First-principles data

formula; symmetry; system; lab value; functional; remark; WF [eV]
(0001) iridium surface; P63/mmc; 15.5 Å film; Ir (Fm-3m): work function 5.67 eV (one particular crystal face); HISS; -; 5.83
(110) Co5CuGa4 surface; P4/mmm; 6.0 Å film; -; HSE; doubtful; 4.40
(110) Sr2PdAg surface; Fm-3m; 5.3 Å film; -; r²SCAN; doubtful; 2.31
(10-10) ScAgGe surface; P-62m; 19.7 Å film; -; GGA-PBEsol; -; 3.89
ScNiSn; -; thin film exposing the (100) face, about 10 Å thick; -; HSE; -; 4.32
Pt4Cu5; I4/mmm; (001) surface, 3.8 Å film; -; HSE; -; 5.12
Sc3Pd2Zn; P4/mmm; (110) surface, 7.0 Å film; -; GGA-PBEsol; -; 3.69
Ca2AgGaN; P21/m; (001) surface, 14.7 Å film; -; vdW-DF-C09; -; 1.38
(100) SrTaIr surface; P4/nmm; 11.3 Å film; -; vdW-DF2; -; 2.69
(110) TaMo3 surface; Fm-3m; 8.9 Å film; -; r²SCAN; -; 4.59
(001) Zr6NbRh5 surface; Immm; 13.7 Å film; -; HISS; -; 4.08
Hf2TiC2; C2/m; (001) surface, 11.7 Å film; -; vdW-DF3-opt1; -; 3.14